ion-pair production in the gas phase (e + Co(CO)(NO)(OH2) → H2O⁺ + Co(CO)(NO)⁻ + e) | B2GP-PLYP-D3(BJ)//ωB97X-D3(BJ) (remark: not checked against measurements) | thermochemical onset at 0 K: 11.61 eV
gas-phase dissociative electron attachment e⁻ + c-C5HF7 → C5HF6 (SMILES F[C]1C(F)=CC(F)(F)C1(F)F) + F⁻, parent molecule: 1,3,3,4,4,5,5-heptafluorocyclopentene | r²SCAN-D4//ωB97X-D3(BJ) (remark: not checked against measurements) | thermochemical onset at 0 K: 0.99 eV
gas-phase dissociative electron attachment e⁻ + SbH2Ph → SbH2⁻ + Ph | r²SCAN-D4//ωB97X-D3(BJ) (remark: not checked against measurements) | thermochemical onset at 0 K: 1.28 eV
gas-phase dissociative ionization e⁻ + MoO2Cl(NEt2) → MoOCl(NEt2)⁺ + O + 2 e⁻ | PBE0-D3(BJ)//ωB97X-D3(BJ) (remark: not checked against measurements) | thermochemical onset at 0 K: 13.56 eV